Simulation summary

GGA-PBEsol predicts that TiNbSi<sub>4</sub> (titanium niobium silicide) in F222, No. 22 has a cell length a of 4.778 angstrom, a lattice parameter b of 8.244 angstrom, a lattice parameter c of 8.584 angstrom, a theoretical density of 4.972 g cm⁻³, an average nearest-neighbour interatomic distance of 2.535 angstrom and a shortest Nb nearest-neighbour distance of 2.575 angstrom.